bare CoSi2(111), ending in a Si-Co-Si trilayer, surface Si atom (bonded to 3 Co and Si, and to Hf of the adsorbate; level with the adsorbate-free surface's top heavy atom) beside intact adsorbed HfI4, coverage 0.91 per nm²; r2SCAN+rVV10 (remark: at best metastable, as a reacted form is lower); smallest bonded Si–Co distance 2.24 angstrom; d_max(Si–Co) 2.28 angstrom; bond distance R(Si–Si) 2.59 angstrom; d(Si–Hf_ads) 3.10 angstrom